Computed values

## pristine monoclinic HfO2(-111), C atom (bonded to H, 2 C and Zr; one of 5 alike) of intact adsorbed ZrCp(NMe2)3, coverage 0.76 × 10¹⁴ cm⁻²
r2SCAN ΔSCF on r2SCAN+rVV10 geometries results
remark: its lab check passed, but had no case like this
C 1s BE (vs. E_vac of the adsorbate-free surface, one-point calibration to experiment): 289.76 eV

## the reaction AlH(CH3)2* → Al(CH3)2* + H* on Al/Co-terminated CoAl(110) precovered with 6.6 Cl per nm², 0.91 nm² cell
r2SCAN+rVV10//rev-vdW-DF2 results
remark: the same calculation in rev-vdW-DF2 missed its lab check on clean surfaces' barriers; the slab's lower magnetic state isn't used; it binds differently on the clean surface
ETS(covered) − ETS(clean), both relative to the gas phase: 0.78 eV

## β-Ga2O3, clean (010) surface, ordered monolayer of the carboxylic acid C9H18O2 (R-COOH → RCOO* + H*, R = octyl, H* on a surface anion), grafting density 2.91 molecules/nm², 2 per simulation cell
rev-vdW-DF2 results
remark: this kind of calculation missed its lab check
coating thickness t (highest atom of the surface before coating to highest atom of the monolayer, H ignored): 7.5 Å

## reaction Mo(CH2CHCH2)Cp(CO)2* → MoCp(CO)2* + CH2CHCH2* on Mo(111)
harmonic transition-state theory on rev-vdW-DF2 results
remark: this method missed its lab check on barriers; the barrier may be far too high, as the path may not begin at the reactant's lowest pose
log10 of the rate constant of the forward reaction in s⁻¹ at 200 °C: 0.7
log10 of the rate constant of the forward reaction in s⁻¹ at 300 °C: 3.2
log10 of the rate constant of the forward reaction in s⁻¹ at 400 °C: 4.9

## the aqueous cleavage of the Al-P bond of Al(OH)2(H2O)-PH2 (a cluster model of AlP) by HCl, 3 further explicit waters, etchant at 1 mol/L, its parts already together, a path on which the metal first binds the new group
ωB97M-V/C-PCM//B3LYP-D4 results
remark: this method missed its lab check; in ωB97M-V/SMD it lies below a neighboring minimum, so is no barrier from that side; includes the metal's uptake of water; the metal may hold too few waters
ΔG(separated reactants → Al-P cleavage TS3) at 25 °C: -87.5 kJ/mol

## MgO (Fm-3m, no. 225), scandium incorporated on the magnesium sublattice next to the magnesium vacancy, charge +1, spin 1, about C2v symmetry, nucleus: Sc with 6 O at 2.04 to 2.18 Å, part of the defect, 4.6 Å from the atom with the most spin
PBEsol on HSE06 geometries results
remark: HSE06, which gave the structure, may spread the hole too far
spin density integrated over the atom's Voronoi cell: 0.000 electrons

## Co (Fm-3m, no. 225), [100] tensile deformation with full transverse and shear relaxation
PBEsol results
minimum eigenvalue of the acoustic tensor at 10% tensile strain: 13.2 GPa
minimum eigenvalue of the acoustic tensor at 12.5% tensile strain: 4.0 GPa

## bare (10-10)-oriented β-Si3N4 surface, C atom (in C3H9Si; bonded to 3 H and Si; C-Si 1.86 Å; one of 2 alike) of reacted SiMe3Cl (split into C3H9Si (on N) and Cl (on Si)), coverage 0.76 × 10¹⁴ cm⁻²
r2SCAN+rVV10 results
remark: other products may be lower
min. C-H bond distance: 1.09 Å
longest C–H bond length: 1.10 Å
height z (z = 0 at the top heavy atom of the adsorbate-free surface): 2.6 Å

## reaction AlH2(Cp)* → AlH2* + (Cp)* on Al-terminated Ni2Al3(10-11)
harmonic transition-state theory on optB88-vdW//rev-vdW-DF2 results
remark: the same calculation in rev-vdW-DF2 missed its lab check on barriers; an adsorbate's ring lies on the surface, and has nearly left its metal; an earlier saddle may be higher; no saddle was found on the path
log10 of the rate constant of the forward reaction in s⁻¹ at 200 °C: 12.0
log10 of the rate constant of the forward reaction in s⁻¹ at 300 °C: 12.6
log10 of the rate constant of the forward reaction in s⁻¹ at 400 °C: 13.0

## cubic rocksalt (B1) GaN with magnesium and tin substituting 16.7% and 16.7% of the cations, respectively, fully relaxed, single Ga32Mg8Sn8N48 SQS
r2SCAN+rVV10 results
remark: not checked against measurements
unit-cell dimension a: 4.300 Å

## H at an interstitial site in amorphous In-Ga-Zn oxide (In:Ga:Zn = 1:4:1 at. ratio), S6 (174-atom structural model)
r²SCAN results
remark: a learned potential made the glass; the activation energy is too high, to judge by measurements
percolation threshold energy for long-range hopping above the most stable site, charge state +1: 1.33 eV

## bixbyite In2O3 (Ia-3), Mg on In's site next to Sn on In's site, charge +1, spin 1/2, on the In site with 6 O at a mean 2.18 Å and the In site with 6 O at a mean 2.19 Å, about C1 symmetry, nucleus: Sn with 6 O at 2.06 to 2.10 Å, part of the defect, 5.13 Å from the atom with the most spin
PBEsol on HSE06 geometries results
spin density integrated over the atom's Voronoi cell: 0.000 electrons

## solid Dy(C5Me5)2(allyl), molecular crystal, space group I-4, 4 formula units per primitive cell
rev-vdW-DF2 results
mass density: 1.493 g/cm3
lattice constant a: 22.463 Å
lattice constant c: 8.362 Å

## aqueous Si-O scission with F⁻ as the etching species (SiH2(GeH3)-OH cluster for SiGe), plus 3 explicit H2O, etchant conc. 1 M, proceeding associatively
r2SCAN-D4/SMD//B3LYP-D4 results
remark: this method missed its lab check; rough, as its top isn't a saddle
ΔG‡ at 25 °C (maximum rise in G from the reactants or any prior minimum): 78.5 kJ/mol
log₁₀(k_TST/s⁻¹) per bond (25 °C, [etchant] = 1 M): -1.0

## amorphous In-Ga-Zn-O (In:Ga:Zn = 3:1:1), O atom (neighbours Ga at 1.90 Å (which has 4 O), In at 2.09 Å (5 O), In at 2.22 Å (6 O), In at 2.43 Å (6 O); 2.0 Å from the defect) at an O vacancy (charge +2; the missing O was bonded to 2 In and 1 Ga; nearest metals Ga at 1.7 Å, In at 2.1 Å, In at 2.3 Å, In at 3.2 Å and Ga at 3.3 Å)
r2SCAN with a full core hole results
remark: such values missed their lab check; a learned potential made the glass
O K-edge absorption onset shift relative to the same atom without the defect: 0.69 eV
O K-edge NEXAFS centroid shift referenced to the same atom without the defect: 0.02 eV

## N2O* → NO* + N* on Rh(111) already carrying 9.9 × 10¹⁴ CO/cm², supercell area of 1.01 nm²
RPBE//rev-vdW-DF2 results
remark: the barrier may be too high, as the path starts above the reactants' lowest state; the barrier may be too low, as DFT didn't follow the whole path; an earlier saddle may be higher; the reactant is unbound in this method, so this means little
activation barrier relative to the adsorbed reactant: 0.86 eV

## amorphous In-Ga oxide (In:Ga = 1:5), O atom (neighbours Ga at 1.85 Å (which has 5 O), Ga at 1.86 Å (3 O), Ga at 1.88 Å (5 O); 2.91 Å from the defect) at interstitial H (charge -1; as H on metal; nearest metals Ga at 1.5 Å, Ga at 2.2 Å, Ga at 2.6 Å, Ga at 3.2 Å and Ga at 3.3 Å)
r²SCAN results
remark: not checked against measurements; a learned potential made the glass; usually not the lowest form at this charge; without the cell's charged background, about 0.2 eV higher per unit of positive charge; with the core hole its sign may differ
initial-state ΔBE(O 1s) vs. the O mean in the defect-free film: -0.04 eV
O 1s BE shift (initial state only, same atom, defective minus pristine): -0.24 eV

## free-standing ZrO2 slab (parent phase: tetragonal P42/nmc, orientation: (101), cation layers: 6), orientation given for a 3.6 × 3.6 × 5.2 Å bulk cell, uncapped, beryllium doping in the second cation plane, 1 Be in place of Zr with 1 oxygen vacancy per 45 Å² cell
LDA on r2SCAN+rVV10 geometries results
remark: not checked against measurements; the doped film is only metastable
energy of solution per Be ion, wurtzite BeO taken up, monoclinic ZrO2 given off: 1.685 eV per Be
Δ(E_vac,near − E_vac,far) on doping (faces near to and far from the dopants): -0.85 eV

## Zn on Hf's site near the interface of amorphous HfO2 on amorphous InGa3Zn2O8, 0.9 Å into the amorphous HfO2 from interface 2, at a site bonded to 6 O
HSE06 results
remark: one site in one model
net spin moment, q = +1: 1 μB
nearest-neighbour distance of the Zn atom (Zn–O), q = +1: 1.897 Å
q_IAO(Zn), charge state +1: 1.52 e
largest local magnetic moment by Hirshfeld analysis, on O, charge state +1: 0.48 μB

## amorphous In-Ga-Zn-O (In:Ga:Zn = 2:1:1), Zn atom (bonded to 4 O; 3.28 Å from the defect) at interstitial H (charge -1; as H on metal; nearest metals In at 1.8 Å, Ga at 1.9 Å, Ga at 2.7 Å, Ga at 3.2 Å and In at 3.2 Å)
HSE06 on r2SCAN geometries results
remark: such values missed their lab check; a learned potential made the glass; the structure isn't a minimum in HSE06; usually not the lowest form at this charge; includes a lasting rearrangement of the glass
⁶⁷Zn NQCC (C_Q): 29.6 MHz

## bare Ru(0001), band of the scissor of CH2 bonded to C and three Ru (one mode per cell) at the reacting site before the step Et* → CH2=CH2* + H* (earlier: Et is adsorbed alone), 1.0 nm² cell
rev-vdW-DF2 results
remark: such values missed their lab check in r2SCAN+rVV10
harmonic vibrational frequency: 1156 cm^-1

## (Li, P)-codoped w-AlN with Li on 8.33% and P on 8.33% of cation sites, zero pressure, single Al40Li4P4N48 SQS realization, lowest switching path found with all atoms free to move independently, 48 f.u.
HSE06 on r2SCAN+rVV10 geometries results
theoretical energy band gap (at the transition state): 2.74 eV

## antipolar orthorhombic (Pbca) ZrO2 with La on 6.25% of the cation sites and Cl on 3.12% of the anion sites, stress-free, one quasi-random Zr30La2O62Cl2 cell
r2SCAN+rVV10 results
effective coordination number around Cl: 3.3
average length of bonds to Cl: 2.569 Å

## cubic Y2O3, aluminum incorporated on the yttrium sublattice next to fluorine incorporated on the oxygen sublattice, charge +1, on the Y site with 6 O at 2.25 to 2.33 Å, atom: F with 3 Y at 2.25 to 2.31 Å, 3 O at 2.77 to 2.86 Å and 1 Al at 2.91 Å, part of the defect
HSE06 ΔSCF on r2SCAN geometries results
remark: such values missed their lab check, which had only other elements
F 1s BE shift referenced to the fluorine-on-oxygen defect with charge +1: -0.50 eV